MgSc5Se6(0 1 0) surface (C2/m, no. 12), thickness t = 5.7 Å by r2SCAN+D3(BJ)-ATM => density of states N(E) averaged over approximately E_F ± 0.2 eV 0.553 states/eV per atom